With r2SCAN+D4, we obtain for WO₃ (tungsten oxide) [Cmcm, orthorhombic] an electron effective mass of 0.33 m_e. Experiment gives WO3 (P21/c) an electron mass of 0.9 m_e (298 K, approximate value). Calculations on KNbO₂ (potassium niobium oxide) [P6₃/mmc, hexagonal] with r2SCAN+rVV10 yield a magnetic moment of 0.00 μB/atom. With DFT (r2SCAN), we obtain for K2Mn2SbP [P4mm] a formation energy of -0.60 eV/atom. With hybrid DFT (HSE06), we obtain for CsNaZnTe₂ (cesium sodium zinc telluride) [C2/c, monoclinic] a calculated least direct gap of 2.74 eV. Calculations on O₅Sc₂Sr₃Te [P4/mmm, tetragonal] with r2SCAN+rVV10 (remark: or more) yield a hole mass in the heaviest direction of 50 mₑ. With hybrid DFT (HSE06), we obtain for Li2AgBiSe3 [Cc] a calculated least direct gap of 2.71 eV. Calculations on LiTlRe₂O₈ (lithium thallium rhenium oxide) [P3̄, trigonal] with DFT (r2SCAN) yield an electronic permittivity of 3.11. Calculations on Ca₄SnTe₅ (calcium tin telluride) [I4/m, tetragonal] with DFT (r2SCAN) yield a density of 4.66 g/cm³, an energy above competing phases of 16 meV/atom and a cohesive energy of 3.87 eV/atom. Calculations on Na3Bi4Sb [P4/mmm] with r2SCAN+rVV10, for the best-conducting or the mean polarisation yield an energy of the lowest plasmon for the best-conducting or the mean polarisation of 4.49 eV. With r2SCAN+rVV10, we obtain for Tl₂CdSnTe₄ (thallium cadmium tin telluride) [I4̄2m, tetragonal] (remark: without LO-TO splitting) a highest zone-center phonon of 191 cm-1. With DFT (r2SCAN), we obtain for BaNa₂OS₄U [Pm, monoclinic] a formation energy of -1.86 eV/atom. Calculations on PtCu [P63/mmc] with DFT (r2SCAN) yield a formation energy of -0.17 eV/atom. With LDA against the same mixture, we obtain for Rb5Na7Lu4F24 [P2] (compare: mixture) an energy in LDA above the mixture of its competing phases of 39 meV per atom. With DFT (r2SCAN), we obtain for Rh₂Al₂Si (rhodium aluminum silicide) [P3̄m1, trigonal] a volume of 14.8 Å³/atom. With DFT-PBEsol, we obtain for LaPtAu intermetallic [Pnma, orthorhombic] a volume of 21.8 Å³/atom. Calculations on Na₃HoCl₆ (sodium holmium chloride) [R3, rhombohedral] with DFT (r2SCAN) (remark: 4f moments left out) yield a magnetic moment of 0.00 μB/atom. Calculations on Cs₂MgSnH₆ (cesium magnesium tin hydride) [Fm3̄m, cubic] with hybrid DFT (HSE06) yield a magnetic moment of 0.00 μB/atom. Calculations on Ca₃I₃Sb [Pm3̄m, cubic] with hybrid DFT (HSE06) yield a calculated band gap of 2.06 eV. With DFT (r2SCAN), we obtain for Cs₂SnI₆ (cesium tin iodide) [Fm3̄m, cubic] a hole mass in the heaviest direction of 1.305 mₑ and a holes' distance to the next band at their edge of 0.00 eV. Calculations on CsKHfCl₆ (cesium potassium hafnium chloride) [F4̄3m, cubic] with hybrid DFT (HSE06) yield a calculated least direct gap of 5.52 eV. With hybrid DFT (HSE06), we obtain for LiNO₂ [Imm2, orthorhombic] a calculated least direct gap of 4.18 eV. With r2SCAN+rVV10, we obtain for Hg₄TaCl₆ (mercury tantalum chloride) [Pm, monoclinic] (wavelength: 633, thickness: 10) a contrast of the reflectance between polarisations at 633 nm of 60 points. With r2SCAN+rVV10, we obtain for GeI₂Te₃ [P3̄m1, trigonal] a density of 5.59 g/cm³, an energy above competing phases of 49 meV/atom and a cohesive energy of 2.52 eV/atom. Calculations on Br₂SSi₂ [Cmcm, orthorhombic] with an independent-particle absorption spectrum (r2SCAN+rVV10, shifted to HSE06's gap) (remark: by direct transitions alone, 0.10 eV above the indirect gap) yield a photon energy at which absorption reaches 1 per μm of 1.58 eV.